Q: What does r2SCAN+rVV10 give for CsRbSn2Sb2 (cesium rubidium tin antimonide) (P3m1, trigonal)?
A: The density-of-states mass of conduction electrons is 0.12 m₀, the effective density of states for electrons at T = 300 K is 1.1e+18 cm⁻³, the energy difference between the first and second conduction bands is 0.41 eV, the mh* is 0.31 m₀, the hole DOS effective mass is 0.78 m₀ and the effective density of states in the valence band at 300 K is 1.7e+19 cm⁻³.